monoclinic Cu<sub>2</sub>Sn<sub>4</sub>Sr<sub>3</sub> (C2/m, no. 12) by BEEF-vdW => density of states within about 0.2 eV of the Fermi energy 0.497 states/eV per atom
tetragonal Ag<sub>2</sub>Cu<sub>3</sub> (P4/mmm, no. 123) by HSE06 hybrid DFT => density of states within about 0.2 eV of the Fermi energy 0.237 states/eV per atom
Ca3InGa (Cmcm), (001) surface, 5.3 Å film by HSE06 hybrid DFT => density of states within about 0.2 eV of the Fermi energy 0.470 states/eV per atom
tetragonal Al<sub>3</sub>V<sub>5</sub> (I4/mmm, no. 139), (1 0 0)-oriented surface, film thickness 9.1 Å by HISS => density of states within about 0.2 eV of the Fermi energy 0.481 states/eV per atom
Au2Zn3 (Fdd2), (010) surface, 13.2 Å film by mBEEF (remark: doubtful) => density of states within about 0.2 eV of the Fermi energy 0.261 states/eV per atom
tetragonal AlIr<sub>2</sub>TiY (I-4m2, no. 119), (1 0 0)-oriented surface, film thickness 6.0 Å by SOGGA => density of states within about 0.2 eV of the Fermi energy 0.585 states/eV per atom
rhombohedral Ag<sub>2</sub>CaGa (R-3m, no. 166) by DFT (PBEsol) => density of states within about 0.2 eV of the Fermi energy 0.375 states/eV per atom, average Fermi velocity 8.632 10⁵ m/s, G<sub>VRH</sub> 23.60 GPa, Young's modulus E in the Hill approximation 60.03 GPa, single-crystal elastic constant C11 126.1 GPa, single-crystal elastic constant C12 51.82 GPa
rhombohedral CoNiPd<sub>2</sub> (R3m, no. 160), (11-20)-oriented surface, film thickness 6.6 Å by r2SCAN meta-GGA => density of states within about 0.2 eV of the Fermi energy 0.747 states/eV per atom, degree of spin polarisation around E<sub>F</sub> -56.97 %, maximum local spin moment 2.234 Bohr magnetons
tetragonal CaLa<sub>4</sub>N<sub>4</sub> (I4/m, no. 87), (0 0 1)-oriented surface, film thickness 5.3 Å by r2SCAN meta-GGA => density of states within about 0.2 eV of the Fermi energy 0.405 states/eV per atom
rhombohedral Au<sub>2</sub>Co<sub>3</sub>Ta<sub>2</sub> (R-3m, no. 166) by r2SCAN meta-GGA (remark: doubtful: a missing or small moment may come from starting with too little spin, or none) => density of states within about 0.2 eV of the Fermi energy 0.687 states/eV per atom
epsilon-FeHO<sub>2</sub> by DFT (PBEsol) => density of states within about 0.2 eV of the Fermi energy 0.466 states/eV per atom, degree of spin polarisation around E<sub>F</sub> -99.72 %, maximum local spin moment 0.846 Bohr magnetons [experiment: FeHO2 (α (goethite), Pnma): ordered moment 4 μB (for Fe)]
Hf2NiP (P21/m), (010) surface, 7.1 Å film by r2SCAN meta-GGA => density of states within about 0.2 eV of the Fermi energy 0.765 states/eV per atom
rhombohedral Cr<sub>6</sub>Ta<sub>7</sub> (R-3m, no. 166), (10-11)-oriented surface, film thickness 8.4 Å by r2SCAN meta-GGA => density of states within about 0.2 eV of the Fermi energy 1.026 states/eV per atom
hexagonal SnAs (tin arsenide) (P6<sub>3</sub>/mmc, no. 194), (10-10)-oriented surface, film thickness 6.9 Å by HISS (remark: doubtful) => density of states within about 0.2 eV of the Fermi energy 0.326 states/eV per atom
AgNiPt<sub>2</sub>, slab model of the (11-20) surface, about 8 Å thick, with gold in place of the outermost silver by HSE06 hybrid DFT => density of states within about 0.2 eV of the Fermi energy 0.290 states/eV per atom, degree of spin polarisation around E<sub>F</sub> -23.70 %, maximum local spin moment 1.448 Bohr magnetons
orthorhombic IrY<sub>3</sub> (Pnma, no. 62), (1 0 0)-oriented surface, film thickness 3.6 Å by TM => density of states within about 0.2 eV of the Fermi energy 1.479 states/eV per atom
cubic FeGaHfRu (F-43m, no. 216), (1 1 0)-oriented surface, film thickness 4.3 Å by DFT (PBEsol) => density of states within about 0.2 eV of the Fermi energy 1.082 states/eV per atom, degree of spin polarisation around E<sub>F</sub> -53.05 %, maximum local spin moment 1.791 Bohr magnetons
tetragonal AuTi<sub>4</sub>Zn (P4/mmm, no. 123), (1 1 0)-oriented surface, film thickness 6.4 Å by r2SCAN meta-GGA => density of states within about 0.2 eV of the Fermi energy 1.516 states/eV per atom
orthorhombic ScTe<sub>3</sub> (Cmcm, no. 63), atomically thin sheet, 1 layer thick by DFT-LDA => density of states within about 0.2 eV of the Fermi energy 0.268 states/eV per atom
TiPd5Cu2 (I4/mmm) by r2SCAN meta-GGA => density of states within about 0.2 eV of the Fermi energy 0.304 states/eV per atom
orthorhombic AuCu<sub>5</sub> (Cmmm, no. 65) by mBEEF => density of states within about 0.2 eV of the Fermi energy 0.287 states/eV per atom
monoclinic In<sub>5</sub>S<sub>7</sub> (C2/m, no. 12), (1 1 0)-oriented surface, film thickness 3.6 Å by r2SCAN+SOC => density of states within about 0.2 eV of the Fermi energy 0.403 states/eV per atom
trigonal In<sub>2</sub>MgRh<sub>3</sub> (P-3m1, no. 164) by DFT (PBEsol) => density of states within about 0.2 eV of the Fermi energy 0.244 states/eV per atom
Ti4GaGeN2 (P-6m2), (11-20) surface, 7.5 Å film by HSE06 hybrid DFT => density of states within about 0.2 eV of the Fermi energy 0.361 states/eV per atom